{"formula": "VN", "sg": "P63/mmc", "case": "+1.5% biaxial strain in the (0001) plane, other dimensions held", "xc": "PBE", "mean distance to the nearest neighbour [Å]": 2.083, "shortest distance from V to its first shell of neighbours [Å]": 2.079, "longest distance from V to its first shell of neighbours [Å]": 2.093}
{"formula": "MoNiCu", "sg": "P3m1", "case": "on the lattice of CoNiCu", "xc": "PBE", "mean distance to the nearest neighbour [Å]": 2.444, "mean distance from the Mo site to its 12 nearest neighbours [Å]": 2.542}
{"formula": "orthorhombic Cs2Al2Br3Cl3", "sg": "Fmm2", "case": "in the Cs2Tl2Br3Cl3 lattice", "xc": "PBEsol", "remark": "doubtful: a control may not isolate what it is meant to, or may not be quite as described", "mean distance to the nearest neighbour [Å]": 2.665}
{"formula": "trigonal PbSi7C4Ge4", "sg": "P3m1", "case": "in the SnSi7C4Ge4 lattice", "xc": "PBEsol", "mean distance to the nearest neighbour [Å]": 2.092, "mean distance from the Pb site to its 10 nearest neighbours [Å]": 3.202}
{"formula": "RhPtPb4", "sg": "I422", "case": "+2.25% shear strain between [001] and [110]", "xc": "PBE", "mean distance to the nearest neighbour [Å]": 2.963, "shortest distance from Pb to its first shell of neighbours [Å]": 2.961, "longest distance from Pb to its first shell of neighbours [Å]": 3.753}
{"formula": "monoclinic Y2SiGeO7", "sg": "Cm", "case": "-3% strain along the [010] axis, no transverse cell relaxation", "xc": "r2SCAN", "mean distance to the nearest neighbour [Å]": 1.768, "shortest distance from Y to its first shell of neighbours [Å]": 2.192, "longest distance from Y to its first shell of neighbours [Å]": 2.327}
{"formula": "rhombohedral Ga3AlAs4", "sg": "R3m", "case": "+2% strain along the [1-100] axis, no transverse cell relaxation", "xc": "PBEsol", "mean distance to the nearest neighbour [Å]": 2.462, "shortest distance from Ga to its first shell of neighbours [Å]": 2.457, "longest distance from Ga to its first shell of neighbours [Å]": 2.483}
{"formula": "Ni2GeSi", "sg": "Pmn21", "case": "+1.5% uniaxial strain along [001], other dimensions held", "xc": "PBEsol", "mean distance to the nearest neighbour [Å]": 2.302, "shortest distance from Ni to its first shell of neighbours [Å]": 2.264, "longest distance from Ni to its first shell of neighbours [Å]": 2.822}